Relaxed structures from a DFT study of Al(CH3)3 adsorbed on Mo(110) precovered with 2.9 (CH3)3CN per nm²

They can include metastable forms and reference structures, such as a clean host or a free molecule. Learned potentials proposed many of the starting structures, and made any amorphous part.

A slab (AlC23H54Mo100N5), relaxed in rev-vdW-DF2 with the first 50 atoms held:
183
Lattice="13.6343 0 0 -4.5448 12.8545 0 0 0 27.5" pbc="T T F"
Mo 0 0 6
Mo 2.727 0 6
Mo 5.454 0 6
Mo 8.181 0 6
Mo 10.907 0 6
Mo -0.909 2.571 6
Mo 1.818 2.571 6
Mo 4.545 2.571 6
Mo 7.272 2.571 6
Mo 9.998 2.571 6
Mo -1.818 5.142 6
Mo 0.909 5.142 6
Mo 3.636 5.142 6
Mo 6.363 5.142 6
Mo 9.089 5.142 6
Mo -2.727 7.713 6
Mo 0 7.713 6
Mo 2.727 7.713 6
Mo 5.454 7.713 6
Mo 8.181 7.713 6
Mo -3.636 10.284 6
Mo -0.909 10.284 6
Mo 1.818 10.284 6
Mo 4.545 10.284 6
Mo 7.272 10.284 6
Mo 0.909 1.286 8.226
Mo 3.636 1.286 8.226
Mo 6.363 1.286 8.226
Mo 9.089 1.286 8.226
Mo 11.816 1.286 8.226
Mo 0 3.856 8.226
Mo 2.727 3.856 8.226
Mo 5.454 3.856 8.226
Mo 8.181 3.856 8.226
Mo 10.907 3.856 8.226
Mo -0.909 6.427 8.226
Mo 1.818 6.427 8.226
Mo 4.545 6.427 8.226
Mo 7.272 6.427 8.226
Mo 9.999 6.427 8.226
Mo -1.818 8.998 8.226
Mo 0.909 8.998 8.226
Mo 3.636 8.998 8.226
Mo 6.363 8.998 8.226
Mo 9.089 8.998 8.226
Mo -2.727 11.569 8.226
Mo 0 11.569 8.226
Mo 2.727 11.569 8.226
Mo 5.454 11.569 8.226
Mo 8.181 11.569 8.226
Mo 0.01 0.014 10.437
Mo 4.558 2.562 10.397
Mo -1.799 5.134 10.416
Mo 0.013 7.697 10.416
Mo 5.443 7.698 10.445
Mo 8.188 7.714 10.446
Mo 10.902 7.716 10.437
Mo 9.997 10.272 10.441
Mo 3.648 12.85 10.38
Mo 5.457 0 10.481
Mo 10.914 0.004 10.474
Mo 1.813 2.58 10.477
Mo 7.268 2.568 10.478
Mo 9.99 2.585 10.466
Mo 12.715 2.578 10.465
Mo 0.898 5.148 10.461
Mo 3.622 5.143 10.48
Mo 6.362 5.139 10.478
Mo 9.092 5.148 10.48
Mo 2.716 7.72 10.467
Mo -0.909 10.276 10.481
Mo 1.804 10.287 10.466
Mo 4.545 10.279 10.474
Mo 7.282 10.274 10.47
Mo -1.811 12.849 10.474
Mo 2.746 3.835 12.513
Mo -0.924 6.436 12.51
Mo 9.078 1.247 12.621
Mo 11.889 1.196 12.629
Mo 0.87 1.265 12.613
Mo 3.651 1.282 12.639
Mo 6.348 1.29 12.573
Mo 5.442 3.833 12.644
Mo 10.927 3.861 12.635
Mo 9.977 6.42 12.583
Mo 4.542 6.472 12.623
Mo -1.814 9.015 12.582
Mo 0.917 8.976 12.645
Mo 3.732 8.967 12.629
Mo 6.38 9.011 12.626
Mo 9.132 8.957 12.626
Mo 8.179 11.538 12.63
Mo -2.691 11.566 12.63
Mo 2.774 11.605 12.617
Mo 5.371 11.632 12.609
Mo 8.222 3.816 12.697
Mo 7.272 6.381 12.655
Mo 0.072 11.531 12.714
Mo -0.049 3.874 12.767
Mo 1.776 6.467 12.772
N 2.235 0.349 13.925
N 9.627 2.802 13.935
N 5.844 5.474 13.949
N 7.771 9.94 13.921
N 1.551 10.536 13.941
H 0.386 2.743 14.554
H 2.959 6.505 14.556
H 11.933 1.879 14.856
Al 0.108 5.691 14.922
H 3.205 8.693 14.906
H 10.675 0.594 15.075
H 4.027 10.292 15.132
H 5.862 3.053 15.231
C 0.242 3.652 15.206
H 7.909 4.469 15.207
C 2.079 6.205 15.197
H -0.501 11.805 15.189
C 2.379 0.285 15.41
C 9.941 2.596 15.384
H 4.273 3.839 15.415
H 11.261 4.311 15.41
C 5.919 5.235 15.43
H 7.11 7.838 15.419
C 7.698 9.907 15.411
C 1.871 10.351 15.395
H 4.238 1.406 15.47
C 11.054 1.551 15.459
H 0.723 8.527 15.48
H 5.751 8.979 15.473
C 3.222 9.637 15.5
H -2.033 10.961 15.483
H 2.77 2.408 15.59
H 4.868 7.151 15.648
H 9.446 8.634 15.646
H 9.814 10.368 15.628
H 6.071 11.321 15.576
H 7.673 12.081 15.562
H 2.846 12.264 15.615
H 8.432 1.072 15.652
C 5.32 3.866 15.747
H 2.436 5.28 15.676
H 7.893 6.175 15.664
H -4.165 12.385 15.656
H 1.168 3.67 15.802
C 7.388 5.213 15.831
C 6.769 8.79 15.841
C -1.445 11.847 15.76
C 3.224 1.457 15.9
H -0.586 3.384 15.873
C 7.113 11.217 15.931
H 0.513 1.272 15.982
C 10.442 3.897 16.016
H 2.054 7 15.956
C 9.091 9.626 15.979
C 1.015 0.303 16.095
C 8.738 2.011 16.136
H 7.875 2.682 16.145
H 9.672 4.67 16.078
C 0.812 9.463 16.051
H -0.179 9.921 16.07
C 2.037 11.701 16.105
H 1.134 12.321 16.074
H -2.013 6.562 16.2
C 5.136 6.281 16.257
H 11.423 1.397 16.487
C -0.958 6.394 16.464
H 3.455 9.344 16.538
H 4.208 5.853 16.651
H 5.346 3.669 16.833
H -0.559 7.346 16.837
H -1.203 11.798 16.835
H 7.506 4.929 16.889
H 6.736 8.706 16.939
H 3.308 1.45 17
H 10.823 3.711 17.034
H 7.105 11.239 17.033
H 5.732 6.627 17.113
H 1.1 9.216 17.086
H 9.073 9.637 17.081
H 1.127 0.097 17.173
H 9.017 1.791 17.179
H 2.313 11.541 17.16
H -0.932 5.672 17.299

A slab (AlC23H54Mo100N5), relaxed in rev-vdW-DF2 with the first 50 atoms held:
183
Lattice="13.6343 0 0 -4.5448 12.8545 0 0 0 27.5" pbc="T T F"
Mo 0 0 6
Mo 2.727 0 6
Mo 5.454 0 6
Mo 8.181 0 6
Mo 10.907 0 6
Mo -0.909 2.571 6
Mo 1.818 2.571 6
Mo 4.545 2.571 6
Mo 7.272 2.571 6
Mo 9.998 2.571 6
Mo -1.818 5.142 6
Mo 0.909 5.142 6
Mo 3.636 5.142 6
Mo 6.363 5.142 6
Mo 9.089 5.142 6
Mo -2.727 7.713 6
Mo 0 7.713 6
Mo 2.727 7.713 6
Mo 5.454 7.713 6
Mo 8.181 7.713 6
Mo -3.636 10.284 6
Mo -0.909 10.284 6
Mo 1.818 10.284 6
Mo 4.545 10.284 6
Mo 7.272 10.284 6
Mo 0.909 1.286 8.226
Mo 3.636 1.286 8.226
Mo 6.363 1.286 8.226
Mo 9.089 1.286 8.226
Mo 11.816 1.286 8.226
Mo 0 3.856 8.226
Mo 2.727 3.856 8.226
Mo 5.454 3.856 8.226
Mo 8.181 3.856 8.226
Mo 10.907 3.856 8.226
Mo -0.909 6.427 8.226
Mo 1.818 6.427 8.226
Mo 4.545 6.427 8.226
Mo 7.272 6.427 8.226
Mo 9.999 6.427 8.226
Mo -1.818 8.998 8.226
Mo 0.909 8.998 8.226
Mo 3.636 8.998 8.226
Mo 6.363 8.998 8.226
Mo 9.089 8.998 8.226
Mo -2.727 11.569 8.226
Mo 0 11.569 8.226
Mo 2.727 11.569 8.226
Mo 5.454 11.569 8.226
Mo 8.181 11.569 8.226
Mo -0.897 2.587 10.435
Mo 7.263 2.562 10.39
Mo 11.805 5.13 10.434
Mo 3.633 5.154 10.382
Mo -2.71 7.717 10.427
Mo -0.918 10.277 10.436
Mo 1.829 10.298 10.443
Mo 7.26 10.307 10.44
Mo 9.068 12.843 10.418
Mo 5.449 0 10.479
Mo 8.194 0 10.479
Mo 1.823 2.554 10.465
Mo 4.543 2.572 10.481
Mo 9.986 2.572 10.466
Mo 6.369 5.141 10.487
Mo 9.087 5.142 10.474
Mo 0.914 5.15 10.469
Mo -0.009 7.719 10.469
Mo 2.729 7.725 10.477
Mo 5.475 7.713 10.476
Mo 8.185 7.71 10.493
Mo 4.554 10.274 10.467
Mo 9.976 10.292 10.461
Mo -1.826 12.849 10.487
Mo 6.378 12.835 10.465
Mo 9.085 8.954 12.549
Mo 0.898 1.297 12.636
Mo 6.362 1.291 12.64
Mo 9.084 1.319 12.555
Mo 11.861 1.308 12.558
Mo 5.455 3.836 12.566
Mo 8.154 3.815 12.63
Mo 10.981 3.818 12.627
Mo -0.051 3.929 12.61
Mo 2.744 3.923 12.625
Mo -0.924 6.447 12.636
Mo 1.909 6.372 12.604
Mo 4.531 6.394 12.633
Mo 9.978 6.408 12.645
Mo -1.856 9.024 12.612
Mo 0.88 8.984 12.638
Mo 3.537 9.04 12.62
Mo 6.345 8.97 12.637
Mo 2.723 11.528 12.63
Mo -2.679 11.587 12.564
Mo -0.004 11.602 12.636
Mo 3.57 1.354 12.726
Mo 8.189 11.586 12.725
Mo 7.276 6.389 12.788
Mo 5.496 11.524 12.75
N 2.095 2.435 13.95
N -0.503 8.045 13.932
N 1.396 12.519 13.94
N 8.769 5.299 13.986
N 5.809 7.393 13.953
H 9.116 10.678 14.483
H 4.406 11.162 14.607
H 10.442 3.247 14.81
H 11.259 4.875 14.854
H 4.108 9.205 14.945
Al 6.941 12.728 14.892
H -0.235 3.288 14.992
H 0.95 4.656 15.094
C 8.522 11.382 15.142
H 4.022 0.939 15.194
H 3.397 7.578 15.242
C 5.17 11.734 15.199
H 8.308 2.895 15.272
C 10.515 4.227 15.345
C 1.823 2.689 15.405
C 9.13 4.885 15.388
C 5.543 7.623 15.401
C -0.492 8.019 15.426
H 6.586 9.495 15.388
C 1.286 12.661 15.423
H 6.238 1.935 15.456
C 0.662 3.682 15.523
H -2.255 6.806 15.531
H 1.575 8.714 15.483
H -0.784 10.173 15.508
H -0.816 12.072 15.514
H 7.692 0.919 15.571
H 0.419 1.088 15.647
H 3.252 4.295 15.58
H -0.736 5.875 15.617
H 1.378 6.955 15.606
C 4.176 8.28 15.561
H -2.277 9.234 15.669
H 9.284 11.976 15.663
H 4.604 12.556 15.656
C 4.374 0.067 15.775
H 7.126 4.085 15.839
H 4.67 5.677 15.757
H 7.629 8.124 15.781
H 1.208 10.531 15.753
C 6.646 1.008 15.892
C 8.182 3.795 15.894
C -1.239 6.798 15.935
H 9.487 6.991 15.868
C 0.949 7.925 15.918
C 6.631 8.546 15.943
H 8.054 10.695 15.865
H 2.089 0.577 15.952
H 3.944 2.722 16.02
H 6.424 5.735 15.975
C -1.21 9.267 15.95
H 5.458 11.032 15.999
H 2.831 11.217 15.981
C 1.377 1.395 16.087
C 3.038 3.337 16.08
C 5.499 6.289 16.14
C 1.76 11.394 16.134
H 10.901 3.978 16.346
C 9.12 6.078 16.357
C 11.483 1.023 16.53
H 12.182 1.868 16.532
H 0.367 3.838 16.574
H 3.981 8.581 16.604
H 10.47 1.425 16.696
H 8.11 6.279 16.727
H 4.252 0.297 16.846
H 8.425 3.531 16.937
H 6.621 1.096 16.991
H -1.297 6.802 17.036
H 1.004 7.988 17.017
H 6.492 8.752 17.017
H -1.139 9.331 17.048
H 2.82 3.539 17.141
H 1.219 1.556 17.166
H 9.757 5.868 17.23
H 5.359 6.44 17.223
H 1.575 11.476 17.217
H 11.73 0.384 17.398

A slab (AlC23H54Mo100N5), relaxed in rev-vdW-DF2 with the first 50 atoms held:
183
Lattice="13.6343 0 0 -4.5448 12.8545 0 0 0 27.5" pbc="T T F"
Mo 0 0 6
Mo 2.727 0 6
Mo 5.454 0 6
Mo 8.181 0 6
Mo 10.907 0 6
Mo -0.909 2.571 6
Mo 1.818 2.571 6
Mo 4.545 2.571 6
Mo 7.272 2.571 6
Mo 9.998 2.571 6
Mo -1.818 5.142 6
Mo 0.909 5.142 6
Mo 3.636 5.142 6
Mo 6.363 5.142 6
Mo 9.089 5.142 6
Mo -2.727 7.713 6
Mo 0 7.713 6
Mo 2.727 7.713 6
Mo 5.454 7.713 6
Mo 8.181 7.713 6
Mo -3.636 10.284 6
Mo -0.909 10.284 6
Mo 1.818 10.284 6
Mo 4.545 10.284 6
Mo 7.272 10.284 6
Mo 0.909 1.286 8.226
Mo 3.636 1.286 8.226
Mo 6.363 1.286 8.226
Mo 9.089 1.286 8.226
Mo 11.816 1.286 8.226
Mo 0 3.856 8.226
Mo 2.727 3.856 8.226
Mo 5.454 3.856 8.226
Mo 8.181 3.856 8.226
Mo 10.907 3.856 8.226
Mo -0.909 6.427 8.226
Mo 1.818 6.427 8.226
Mo 4.545 6.427 8.226
Mo 7.272 6.427 8.226
Mo 9.999 6.427 8.226
Mo -1.818 8.998 8.226
Mo 0.909 8.998 8.226
Mo 3.636 8.998 8.226
Mo 6.363 8.998 8.226
Mo 9.089 8.998 8.226
Mo -2.727 11.569 8.226
Mo 0 11.569 8.226
Mo 2.727 11.569 8.226
Mo 5.454 11.569 8.226
Mo 8.181 11.569 8.226
Mo 5.44 0.021 10.447
Mo 4.522 2.555 10.433
Mo 12.698 2.552 10.426
Mo 0.901 5.144 10.438
Mo 2.757 7.725 10.391
Mo 8.215 7.723 10.431
Mo -0.901 10.262 10.397
Mo 7.256 10.294 10.445
Mo 3.618 12.839 10.449
Mo 9.088 12.847 10.441
Mo 10.895 0.005 10.452
Mo 1.821 2.574 10.47
Mo 7.262 2.562 10.479
Mo 9.987 2.569 10.478
Mo 3.641 5.142 10.481
Mo 6.369 5.133 10.466
Mo 9.104 5.133 10.462
Mo -1.812 5.159 10.461
Mo -2.714 7.706 10.497
Mo 0.017 7.714 10.477
Mo 5.47 7.711 10.475
Mo -3.62 10.289 10.469
Mo 1.829 10.271 10.452
Mo 4.537 10.299 10.475
Mo -1.824 12.851 10.473
Mo -0.009 11.508 12.534
Mo 0.836 1.252 12.577
Mo 6.362 1.292 12.609
Mo 11.769 1.282 12.613
Mo -0.041 3.753 12.615
Mo 2.677 3.908 12.6
Mo 5.429 3.851 12.633
Mo 8.175 3.899 12.601
Mo -0.779 6.316 12.639
Mo 7.292 6.447 12.635
Mo 1.93 6.527 12.603
Mo 0.898 8.993 12.58
Mo 3.65 8.989 12.637
Mo 6.442 8.958 12.572
Mo 9.059 9.007 12.611
Mo -2.696 11.549 12.622
Mo 8.164 11.601 12.607
Mo 3.657 1.319 12.731
Mo 9.062 1.297 12.668
Mo 10.897 3.878 12.681
Mo 10.046 6.444 12.7
Mo 4.566 6.454 12.656
Mo -1.822 8.974 12.681
Mo 2.682 11.61 12.652
Mo 5.444 11.553 12.669
N 0.973 5.138 13.833
N 6.003 5.392 13.937
N 4.016 10.607 13.935
N 10.441 2.259 13.971
N 10.378 8.108 13.995
C -3.941 12.425 14.319
H 0.626 0.651 14.649
H 3.052 2.382 14.587
H 8.684 12.056 14.672
Al -0.372 12.522 14.875
H -3.219 11.919 14.998
H 8.046 4.115 15.066
C 3.329 1.495 15.214
H -1.115 5.937 15.236
C 0.947 5.251 15.333
H 8.287 5.868 15.306
H 4.084 8.317 15.341
H 8.866 9.99 15.265
H 11.549 0.276 15.424
H 5.918 3.057 15.42
C 6.222 5.207 15.405
H 2.447 6.809 15.409
H 0.102 7.239 15.382
H -2.226 10.212 15.382
C 3.969 10.481 15.424
H 12.655 1.668 15.487
C 10.543 2.201 15.468
H -0.118 3.366 15.468
H 11.653 4.062 15.524
H 3.094 5.163 15.536
C 10.295 8.341 15.481
H 8.116 8.397 15.521
H 2.423 8.96 15.465
C 7.706 5 15.643
H 10.471 6.17 15.603
H 6.051 9.887 15.609
H 3.077 12.487 15.555
H 9.145 0.593 15.711
H 2.402 1.19 15.726
H 8.369 2.188 15.743
H 4.432 3.99 15.696
C -0.162 6.223 15.714
H -1.214 8.798 15.712
H 1.949 11.142 15.745
H 5.796 11.64 15.709
C 2.267 5.813 15.839
H 6.223 7.35 15.759
C 8.965 9.037 15.807
C 3.462 9.093 15.81
C 11.699 1.276 15.857
H 1.606 3.249 15.867
C 5.504 3.955 15.912
H 9.933 4.236 15.903
C -2.193 9.254 15.921
H 4.026 1.891 15.967
C 10.804 3.592 16.037
C 0.714 3.88 15.966
C 5.376 10.667 15.998
C 2.962 11.487 15.989
C 9.259 1.625 16.058
H 4.673 6.555 16.126
C 5.76 6.443 16.178
C 10.362 7.022 16.283
H 7.919 4.803 16.707
H -0.323 6.24 16.804
C -0.272 11.891 16.759
H 2.261 5.897 16.939
H 9.451 6.868 16.878
H 3.488 8.955 16.904
H 8.9 9.242 16.889
H 0.031 10.842 16.879
H 11.766 1.177 16.953
H 5.635 3.851 17.003
H 0.474 3.978 17.037
H -2.422 7.013 16.977
H -2.258 9.459 17.002
H 11.033 3.537 17.114
H 5.362 10.604 17.099
H 3.046 11.558 17.086
H 9.305 1.615 17.16
H 6.045 6.359 17.239
H -1.262 12.019 17.23
H 0.44 12.519 17.322

A slab (AlC23H54Mo100N5), relaxed in rev-vdW-DF2 with the first 50 atoms held:
183
Lattice="13.6343 0 0 -4.5448 12.8545 0 0 0 27.5" pbc="T T F"
Mo 0 0 6
Mo 2.727 0 6
Mo 5.454 0 6
Mo 8.181 0 6
Mo 10.907 0 6
Mo -0.909 2.571 6
Mo 1.818 2.571 6
Mo 4.545 2.571 6
Mo 7.272 2.571 6
Mo 9.998 2.571 6
Mo -1.818 5.142 6
Mo 0.909 5.142 6
Mo 3.636 5.142 6
Mo 6.363 5.142 6
Mo 9.089 5.142 6
Mo -2.727 7.713 6
Mo 0 7.713 6
Mo 2.727 7.713 6
Mo 5.454 7.713 6
Mo 8.181 7.713 6
Mo -3.636 10.284 6
Mo -0.909 10.284 6
Mo 1.818 10.284 6
Mo 4.545 10.284 6
Mo 7.272 10.284 6
Mo 0.909 1.286 8.226
Mo 3.636 1.286 8.226
Mo 6.363 1.286 8.226
Mo 9.089 1.286 8.226
Mo 11.816 1.286 8.226
Mo 0 3.856 8.226
Mo 2.727 3.856 8.226
Mo 5.454 3.856 8.226
Mo 8.181 3.856 8.226
Mo 10.907 3.856 8.226
Mo -0.909 6.427 8.226
Mo 1.818 6.427 8.226
Mo 4.545 6.427 8.226
Mo 7.272 6.427 8.226
Mo 9.999 6.427 8.226
Mo -1.818 8.998 8.226
Mo 0.909 8.998 8.226
Mo 3.636 8.998 8.226
Mo 6.363 8.998 8.226
Mo 9.089 8.998 8.226
Mo -2.727 11.569 8.226
Mo 0 11.569 8.226
Mo 2.727 11.569 8.226
Mo 5.454 11.569 8.226
Mo 8.181 11.569 8.226
Mo 1.821 2.587 10.397
Mo 10.018 2.575 10.433
Mo 6.335 5.128 10.444
Mo 11.795 5.134 10.427
Mo 5.456 7.712 10.446
Mo -3.637 10.308 10.437
Mo 1.824 10.286 10.381
Mo 7.276 10.261 10.441
Mo 2.724 0.019 10.459
Mo 8.191 0.01 10.464
Mo 10.913 -0.001 10.49
Mo 13.626 0.002 10.466
Mo -0.9 2.565 10.467
Mo 4.537 2.571 10.466
Mo 7.283 2.562 10.461
Mo 0.904 5.142 10.482
Mo 9.078 5.145 10.465
Mo 3.636 5.15 10.488
Mo -0.002 7.697 10.467
Mo 2.731 7.712 10.485
Mo 8.181 7.706 10.465
Mo 10.904 7.714 10.486
Mo -0.904 10.286 10.462
Mo 4.545 10.279 10.464
Mo 0.922 12.85 10.463
Mo 0.929 1.321 12.623
Mo 3.62 1.275 12.568
Mo 5.511 3.832 12.631
Mo 0.002 3.864 12.565
Mo 8.195 3.857 12.564
Mo 10.904 3.855 12.568
Mo 7.264 6.428 12.624
Mo -1.861 9.047 12.602
Mo 3.63 8.98 12.581
Mo 6.304 9.02 12.599
Mo 0.949 9.054 12.616
Mo -2.693 11.528 12.589
Mo 2.696 11.547 12.621
Mo 5.516 11.521 12.594
Mo 0.011 11.566 12.572
Mo 6.348 1.295 12.655
Mo 9.109 1.262 12.666
Mo 11.787 1.298 12.672
Mo 2.716 3.845 12.652
Mo -0.957 6.438 12.663
Mo 4.523 6.395 12.692
Mo 10.028 6.41 12.671
Mo 1.75 6.469 12.688
Mo 9.085 9.013 12.654
Mo 8.191 11.563 12.676
N 7.724 0.258 13.928
N 13.272 0.323 13.937
N 8.598 7.425 13.932
N 0.33 7.545 13.929
N 4.138 4.714 13.955
H -1.636 8.966 15.06
H 6.235 7.832 15.167
H 5.106 11.784 15.212
H 7.2 9.323 15.327
H -3.079 11.718 15.309
C 7.828 0.114 15.408
C 13.458 0.297 15.423
H 1.998 0.569 15.386
C 4.081 4.584 15.447
C 8.385 7.505 15.41
C 0.14 7.73 15.404
H -0.141 9.896 15.37
H 4.627 2.482 15.482
H 2.343 3.28 15.459
H 6.023 3.589 15.538
H 1.942 5.01 15.517
H 7.533 5.493 15.469
H -1.554 6.354 15.491
H 3.631 10.812 15.451
H 9.507 1.501 15.604
H 0.256 2.434 15.553
H 9.68 9.245 15.638
H 8.058 11.163 15.612
H 1.419 11.866 15.612
H 12.172 2.025 15.741
H 7.903 2.275 15.734
H 4.076 6.76 15.656
C 7.094 8.286 15.688
H 2.032 8.778 15.656
C -0.698 8.989 15.652
H 5.778 0.773 15.77
H 0.007 5.587 15.825
H 9.271 5.561 15.798
C 4.139 11.742 15.751
C -3.293 12.707 15.765
C 4.991 3.435 15.895
C 2.651 4.253 15.88
H 10.483 7.679 15.936
H 6.891 12.491 15.857
C 8.482 1.376 15.994
C -0.439 1.698 15.987
H 5.644 5.987 15.963
C 8.317 6.081 15.974
C -0.578 6.504 15.983
H 2.121 7.029 15.968
C 7.923 12.166 16.047
C 1.886 12.779 16.015
C 4.564 5.88 16.102
C 1.495 7.919 16.091
C 9.552 8.24 16.075
H 10.863 3.957 16.527
H -0.992 9.068 16.712
H 6.864 8.321 16.766
H 4.358 11.696 16.831
H -3.166 12.608 16.855
H 5.009 3.364 16.995
H 2.577 4.194 16.979
H 8.516 1.272 17.094
H -0.323 1.701 17.083
H 8.115 6.096 17.057
H -0.749 6.625 17.064
H 8.076 12.096 17.136
H 1.953 12.689 17.111
H 4.357 5.871 17.185
H 1.355 8.095 17.169
H 9.367 8.35 17.156
C 10.949 4.063 17.624
H 10.742 5.121 17.849
H 12.002 3.861 17.875
H 7.406 3.94 18.101
H 10.999 0.623 18.494
Al 9.708 2.86 18.562
C 7.885 3.479 18.98
C 10.371 1.135 19.242
H 7.226 2.673 19.337
H 9.57 0.441 19.542
H 7.904 4.255 19.765
H 11.011 1.289 20.129
